Simulation summary

- MgGa (space group No. 63): DFT (r2SCAN) average DOS within approximately ±0.2 eV of the Fermi level 0.292 states/eV per atom, average Fermi velocity 10.10 10⁵ m/s
- Y₂PdGa (space group No. 225), (110)-oriented surface, 7.4 Å film: DFT (PBEsol) average DOS within approximately ±0.2 eV of the Fermi level 0.787 states/eV per atom
- Ca2Ir2InSn3 (space group Cm), (010) surface, 10.8 Å film: DFT (PBEsol) average DOS within approximately ±0.2 eV of the Fermi level 0.586 states/eV per atom
- Pd₂In₃ (space group No. 164), (112̄0)-oriented surface, 9.1 Å film: SCAN+rVV10 average DOS within approximately ±0.2 eV of the Fermi level 0.367 states/eV per atom